First-principles data

Calculations on a (110) slab of Al1 Co1 Cu1 Ta1 (F-43m) (4.2 Å film) with r2SCAN+rVV10 yield a calculated band gap of 0.0 eV.